Calculated properties

lanthanum lutetium oxide(112̄0) surface (space group P3m1, No. 156), 3.7 Å slab by HSE06@PBE -> IP 5.8 eV
Mg2CdSe3 (space group Cc), (010) surface, 6.3 Å film by TASK -> IP 6.2 eV
beryllium dihydride(110) surface (space group I4̄2d, No. 122), 11.1 Å slab by DFT (LDA) -> IP 7.4 eV
disilver sulfide(001) surface (space group P2₁2₁2₁, No. 19), 10.6 Å slab by DFT-r2SCAN -> IP 5.5 eV
ordered GaP₀.₅Sb₀.₅(110) surface (space group I4̄2d, No. 122), 16.3 Å slab by DFT-PBEsol -> IP 4.9 eV
AgAlSe2 (space group P3m1), (11-20) surface, 5.6 Å film by DFT-r2SCAN -> IP 5.9 eV
ordered PbSe₀.₈Te₀.₂(100) surface (space group Immm, No. 71), 8.7 Å slab by DFT (LDA) -> IP 4.7 eV
indium orthotantalate(100) surface (space group Cmmm, No. 65), 6.8 Å slab by DFT-r2SCAN -> IP 7.6 eV